Simulation summary

3C-SiC (F-43m) with Bi on 1.56% of the C sites (7.6×10²⁰ cm⁻³), periodic array of neutral dopants, at the undoped r2SCAN lattice, no spin-orbit coupling by LAK on r2SCAN geometries (remark: not checked against measurements) => cell volume times rms matrix element of the dopant potential between conduction states separated by 1.44 Å⁻¹ and lying 0.00 eV from the band edge 230 eV Å³
rhombohedral AlF3, chlorine at an interstitial site, in the growth that favours it most, with chemical potentials relative to the elements of -1.2 eV for Cl by r2SCAN with HSE06 band edges (remark: a lower state may be missing; an unsure finite-size correction; not checked against measurements) => formation energy in the +2 charge state with the Fermi level at the valence band maximum 1.23 eV